Pb2YbSbO6 in C2/m, #12
functional: DFT (r2SCAN)
average Bader volume per Pb atom: 20.4 Å3
average Bader volume per Yb atom: 11.8 Å3
average Bader volume per Sb atom: 8.7 Å3
average Bader volume per O atom: 13.2 Å3

ScNi2Cu in P4/mmm
functional: DFT (r2SCAN)
average Bader volume per Sc atom: 9.4 Å3
average Bader volume per Ni atom: 14.0 Å3
average Bader volume per Cu atom: 13.5 Å3